Crystal; Symmetry; Case; Method; Surface energy per unit area [J/m^2]
AuBi2; Pa-3; (100) surface; DFT (r2SCAN); 0.32
Co5Al4Ge; P4/mmm; (1 1 0) face; DFT (r2SCAN); 1.87
Ba3Au4Ga4; Immm; (1 0 3) face; DFT (r2SCAN); 0.67
NbFeGe; P-62m; (0 1 1) face; DFT (r2SCAN); 2.20